## Br8H2NaPu (space group P-1, triclinic)
r²SCAN+rVV10 results
Pu 6d orbital occupancy per atom: 2.5
Pu 5f orbital occupancy per atom: 4.9
barycentre of the filled part of the Pu 5f band referenced to the valence band edge Ev: -1.35 eV
H 1s orbital occupancy per atom: 0.5
barycentre of the filled part of the H 1s band referenced to the valence band edge Ev: -4.69 eV
Br 4p orbital occupancy per atom: 5.2

## Sr2PtRhO6 (space group C2/m)
r²SCAN results
Pt 5d orbital occupancy per atom: 7.6
barycentre of the filled part of the Pt 5d band referenced to the valence band edge Ev: -4.19 eV
Rh 4d orbital occupancy per atom: 7.0
barycentre of the filled part of the Rh 4d band referenced to the valence band edge Ev: -3.45 eV
O 2p orbital occupancy per atom: 5.0
barycentre of the filled part of the O 2p band referenced to the valence band edge Ev: -3.34 eV

## C12H11N3O4 (space group P21)
r²SCAN+rVV10 results
N 2p orbital occupancy per atom: 3.2
barycentre of the filled part of the N 2p band referenced to the valence band edge Ev: -6.34 eV

## Au8Bi3La (space group R3m, rhombohedral)
r²SCAN results
Bi 6s orbital occupancy per atom: 1.9
occupied Bi 6s band centre relative to EF: -10.94 eV
Bi 6p orbital occupancy per atom: 3.3
occupied Bi 6p band centre relative to EF: -3.17 eV